Calculated properties

The band of the O-H stretch of OH bonded to Si (2 modes per cell) at the reacting site after the step O-H* + O-HfBr3* → (O)2HfBr2* + HBr (earlier: HfBr4 binds at O-H and loses Br as HBr) on amorphous SiO2 with 4.1 OH per nm² (1.5 nm² cell) was studied in rev-vdW-DF2 (remark: such values missed their lab check in r2SCAN+rVV10; one small patch, and a learned potential made the glass; the product may have lower forms), where its harmonic wavenumber (intensity-weighted mean) equals 3688 cm-1.

The band of the C-C stretch of CH3 bonded to C (mixed with the rock of CH3 bonded to C; the lower in wavenumber of 2 such; one mode per cell) at the reacting site after the step OH* + EtSH → SEt* + H2O on (-111) facet of monoclinic HfO$_{2}$ hydroxylated to 2.3 terminal and 2.3 bridging OH sites per nm² (lateral cell size 1.3 nm²) was studied in r2SCAN+rVV10 (remark: such values missed their lab check in r2SCAN+rVV10; the product may have lower forms), where its harmonic wavenumber equals 986 cm-1 and its harmonic wavenumber with D in place of H equals 770 cm-1.

The band of the Ga-C stretch of CH3 bonded to Ga (one mode per cell) at the reacting site after the step O-GaMe2* + H2O → O-GaMe(OH)* + CH4 (earlier: GaMe3 binds at O-H and loses Me as CH4) on amorphous InGaZnO4 with 6.9 OH per nm² (1.2 nm² cell) was studied in DFT-PBEsol (remark: such values missed their lab check in r2SCAN+rVV10; one small patch, and a learned potential made the glass; the product may have lower forms), where its harmonic wavenumber equals 586 cm-1.

Within DFT-PBEsol, the band of the wag of NH2 bonded to Si (2 modes per cell) at the reacting site after the step N-H* + HfCl4 → N-HfCl3* + HCl on Si(100)-(2×1) with 0.5 ML NH$_{2}$ and 0.5 ML H (one of each on every dimer, NH$_{2}$ all on one side of the row) (lateral cell size 1.2 nm²) (remark: the product may have lower forms) is found to have a harmonic wavenumber (intensity-weighted mean) of 497 cm-1.

Within HSE06-D3(BJ), the band of the Si-N stretch of NH2 bonded to Si (mixed with the motion of the slab's own bonds; one mode per cell) at the reacting site after the step N-H* + SiMe3(NMe2) → N-SiMe3* + HNMe2 on (10-10) surface of β-Si$_{3}$N$_{4}$ bearing 4.5 NH$_{2}$ and 4.5 NH per square nanometer (lateral cell size 1.3 nm²) (remark: such values missed their lab check in r2SCAN+rVV10; the product may have lower forms) is found to have a harmonic wavenumber of 843 cm-1.

Within DFT-PBEsol, the band of the O-H stretch of hydrogen-bonded OH bonded to two Al (the higher in wavenumber of 2 such; one mode per cell) at the reacting site after the step O-SiMe3* + ZnEt2 → O-ZnEt* + SiMe3Et (earlier: SiMe3(NMe2) binds at O-H and loses NMe2 as HNMe2) on OH-terminated α-Al$_{2}$O$_{3}$(0001) with 15.3 bridging OH nm⁻² (lateral cell size 1.4 nm²) (remark: such values missed their lab check in r2SCAN+rVV10; another conformer than in r2SCAN+rVV10; the product may have lower forms) is found to have a harmonic wavenumber of 3555 cm-1.

The band of the bend of CH bonded to two C and Ru (mixed with the C-C stretch of CH bonded to two C and Ru; the 3rd highest in wavenumber of 6 such; 2 modes per cell) at the reacting site after the step RuCp2 → Ru(C5H5)* + C5H5* on bare Ir(111) (1.0 nm² cell) was studied in r2SCAN+rVV10 (remark: such values missed their lab check in r2SCAN+rVV10; the product may have lower forms), where its harmonic wavenumber (intensity-weighted mean) equals 1074 cm-1 and its harmonic wavenumber with D in place of H equals 818 cm-1.

The band of the in-plane vibration of H bonded to three Ru (the lower in wavenumber of 2 such; 2 modes per cell) at the reacting site after the step SiH2* → SiH* + H* (earlier: SiH4 dissociates at its bond to H, then the fragment gives H to the face) on clean (0001) surface of ruthenium (lateral cell size 1.0 nm²) was studied in rev-vdW-DF2 (remark: such values missed their lab check in r2SCAN+rVV10; one H had left the Si atom beforehand, which the equation doesn't show; the product may have lower forms), where its harmonic wavenumber (intensity-weighted mean) equals 716 cm-1.